PBEsol, with the gap widened to HSE06's predicts that wurtzite beryllium telluride has an ε_∞ (scissor-corrected to the HSE06 gap) of 6.8 and a static dielectric constant with the band gap corrected to the HSE06 value of 7.9.
time-dependent r²SCAN gives Ru2AlSi (Fm-3m, no. 225) a main peak position of the TDDFT energy-loss function of 24.6 eV.